Simulation summary

* C_Si near the interface of 4H-SiC(11-20) capped with nitrided SiO2, 0.9 Å into the 4H-SiC from interface 1, at a site bonded to 1 C + 2 N + 1 O: HISS (remark: one site in one model; one charge is only metastable; the same calculation in HSE06 missed its lab check) +2/+1 CTL referenced to the 4H-SiC VBM -0.47 eV, -1/-2 CTL referenced to the 4H-SiC VBM 4.51 eV